Computed values

c-diindium trioxide, Ir_In center, charge +3, spin 3/2, on the In site with 6 O at a mean 2.18 Å, about S6 symmetry, nucleus: Ir with 6 O at 1.93 Å, part of the defect and with the most spin by DFT-HSE06 (remark: transition-metal guests' couplings missed their lab check; much of the isotropic part may be the PAW potential's error; the PAW potential made test molecules' isotropic parts too large; the orbital term is left out, and may be large; the isotropic part lacks core polarization; in a test radical the isotropic part was over 25% off the all-electron value) → smallest-magnitude principal component of the Ir-193 HFC tensor -65.2 MHz, principal ¹⁹³Ir hyperfine coupling constant (second largest in magnitude) -65.9 MHz, ¹⁹³Ir A-tensor principal component of greatest magnitude -65.9 MHz